First-principles data

Formula; System; Theory; Remark; Result
single Re atom on suspended single-layer GaS with one V_S in the top face; -; RPBE on r2SCAN+rVV10 geometries; "not checked against measurements; the top is a crossing of two electronic states; a trap on the path costs more to leave; from below, a trap on the path costs more to leave; the highest hop lies on one face, not in the crossing; leaving the opening costs more"; "barrier to pass through the sheet from where it lands (from above) 2.93 eV; barrier to pass through the sheet from where it lands (from below) 0.43 eV"
layered hexagonal (held flat) AlN with Si on 4.17% of the cation sites and C on 4.17% of the anion sites; stress-free, one quasi-random Al46Si2C2N46 cell; r2SCAN+rVV10; not checked against measurements; "lattice constant a 3.284 Å; lattice constant c 4.154 Å"